Simulation summary

Within PET-OMAD-S (machine-learned potential), Ti2W3Cu (#5) is found to have a formation energy of 0.2 eV/atom.
Within rev-vdW-DF2, In2Al2N3Sb (#156) is found to have a formation energy of -0.5 eV/atom.
PbZnTiO4 (I4mm) was studied in SCAN (remark: doubtful: it includes the strain energy of another functional's geometry), where its formation energy equals -1.9 eV/atom.
MgHgCu (#74) was studied in PET-MAD-S 1.6 (machine-learned potential), where its formation energy equals 0.0 eV/atom.
Within MACE-MPA-0 (machine-learned potential), Sn2InN (#194) is found to have a formation energy of 0.3 eV/atom.
Al3B5N8 (P3m1) was studied in PBE+D3(BJ), where its formation energy equals -0.5 eV/atom.
Within DFT-PBEsol, BaFe2Te3 (#63) (remark: doubtful) is found to have a formation energy of -0.5 eV/atom.
Within DFT-PBE, Sc5AlN6 (#12) is found to have a formation energy of -1.7 eV/atom.